We ran ωB97X-D3(BJ) on gaseous CF2BrI⁻ (doublet, anion of: bromodifluoroiodomethane) and found that its Hirshfeld spin population on the Br atom is 0.15 and its Hirshfeld spin population on the I atom is 0.41.